Simulation summary

Formula, Space group, Case, Method, Result
V₇CrGa₄N₄, C2/m, -, "PBEsol+DMFT at 600 K, paramagnetic", "mass enhancement by DMFT 1.76; electronic heat capacity coefficient γ by DMFT, per formula unit 62.5 mJ/(mol K²); instantaneous local moment by DMFT 2.56 μB; lasting local moment by DMFT 1.68 μB; paramagnet's gap by DMFT 0.0 eV"
Sr₂La₃Cr₂Ti₂N₁₀, I4/mmm, -, "PBEsol+DMFT at 600 K, paramagnetic", "mass enhancement by DMFT 1.67; electronic heat capacity coefficient γ by DMFT, per formula unit 33.4 mJ/(mol K²); largest instantaneous local moment along one axis by DMFT 2.00 μB; paramagnet's largest lasting local moment along one axis by DMFT 0.84 μB; paramagnet's gap by DMFT 0.0 eV"
La₂Co₄Cu₅Ag, Cmmm, -, "PBEsol+DMFT at 600 K with a fixed double counting, paramagnetic", "mass enhancement by DMFT 2.45; electronic heat capacity coefficient γ by DMFT, per formula unit 121.5 mJ/(mol K²); paramagnet's largest lasting local moment along one axis by DMFT 0.91 μB"
Ca5Ru2N6, C2/c, -, "PBEsol+DMFT at 600 K, paramagnetic", "mass enhancement by DMFT 1.14; electronic heat capacity coefficient γ by DMFT, per formula unit 11.5 mJ/(mol K²); instantaneous local moment by DMFT 1.58 μB; lasting local moment by DMFT 0.19 μB; paramagnet's gap by DMFT 0.0 eV"
VCo3Pd2, C2/m, "double counting: fixed, bands: pbesol, kelvin: 600", "PBEsol+DMFT at 600 K with a fixed double counting, paramagnetic", "mass enhancement by DMFT 2.15; electronic heat capacity coefficient γ by DMFT, per formula unit 61.5 mJ/(mol K²); paramagnet's largest lasting local moment along one axis by DMFT 0.93 μB; largest instantaneous local moment along one axis by DMFT 2.03 μB"
Sr₂TiVN₄, P4/nmm, -, "PBEsol+DMFT at 600 K, paramagnetic", "mass enhancement by DMFT 3.53; electronic heat capacity coefficient γ by DMFT, per formula unit 31.4 mJ/(mol K²); largest instantaneous local moment along one axis by DMFT 1.70 μB; paramagnet's largest lasting local moment along one axis by DMFT 0.85 μB; paramagnet's gap by DMFT 0.0 eV"
Sr₂Nb₅O₉, P4/mmm, -, "r2SCAN+DMFT at 600 K, paramagnetic", "mass enhancement by DMFT 1.13; electronic heat capacity coefficient γ by DMFT, per formula unit 8.3 mJ/(mol K²); largest instantaneous local moment along one axis by DMFT 1.53 μB; paramagnet's largest lasting local moment along one axis by DMFT 0.10 μB; paramagnet's gap by DMFT 0.0 eV"